Calculations on Ga₃ScMg₂O₈ (#8) (+1.5% biaxial strain parallel to (001), zero out-of-plane strain) with MACE-MPA-0+D3(BJ) (machine-learned potential) yield an energy relative to the unstrained cell of 5.209 meV/atom and a mean in-plane stress, positive in tension of 4.840 GPa.
With PET-MAD-S 1.6 (machine-learned potential), we obtain for In₉NiCoK (#187) ((101̄0) plane strained biaxially by +2.4%) an energy relative to the unstrained cell of 7.039 meV/atom and a mean in-plane stress, positive in tension of 1.916 GPa.
With PET-OMat-S (machine-learned potential), we obtain for barium boride (#221) ((111) plane strained biaxially by +1.5%) an energy relative to the unstrained cell of 4.372 meV/atom and a mean in-plane stress, positive in tension of 4.268 GPa.
Calculations on BaSbCl (Cc) (+1.5% uniaxial strain along [010]) with SevenNet-0+D3(BJ) (machine-learned potential) (remark: doubtful: it relaxed to a cell whose proportions differ from the given one's by over 8%) yield an energy relative to the unstrained cell of 0.199 meV/atom and a uniaxial stress, positive in tension of 0.129 GPa.
With CHGNet 0.3.0 (machine-learned potential), we obtain for a two-dimensional (2D) nanosheet of ordered HfS₀.₅Se₁.₅ (+1.5% in-plane biaxial strain) an energy relative to the unstrained cell of 1.723 meV/atom and a mean in-plane stress, positive in tension of 0.468 N/m.
With r2SCAN+rVV10, we obtain for Hg2STe (P-4m2) (+1% uniaxial strain along [001]) an energy relative to the unstrained cell of 0.200 meV/atom and a uniaxial stress, positive in tension of 0.218 GPa.
Calculations on AlGa₃In₂As₆ (#8) (+1.5% biaxial strain parallel to (001), zero out-of-plane strain) with MACE-MPA-0 (machine-learned potential) yield an energy relative to the unstrained cell of 4.578 meV/atom and a mean in-plane stress, positive in tension of 1.835 GPa.
Calculations on CuNiCo (#107) ((100) plane strained biaxially by -1%) with PET-OMat-S (machine-learned potential) yield an energy relative to the unstrained cell of 2.295 meV/atom and a mean in-plane stress, positive in tension of -3.333 GPa.
Calculations on BC₂N (#17) (-2.4% biaxial strain parallel to (010), zero out-of-plane strain) with PET-MAD-S 1.6 (machine-learned potential) yield an energy relative to the unstrained cell of 21.10 meV/atom and a mean in-plane stress, positive in tension of -25.38 GPa.
With PET-OMAD-S+D3(BJ) (machine-learned potential), we obtain for Zn₂BaAs₂ (#62) (under uniaxial strain of -1.5% in the [100] direction) an energy relative to the unstrained cell of 0.925 meV/atom and a uniaxial stress, positive in tension of -0.907 GPa.
Calculations on Ru₇Nb₅AlTi (#38) (under uniaxial strain of +1% in the [010] direction) with GGA-PBE yield an energy relative to the unstrained cell of 1.208 meV/atom and a uniaxial stress, positive in tension of 2.193 GPa.
With GGA-PBE, we obtain for ZnTlGaO4 (R3m) (-2% uniaxial strain along [11-20]) an energy relative to the unstrained cell of 1.953 meV/atom and a uniaxial stress, positive in tension of -2.474 GPa.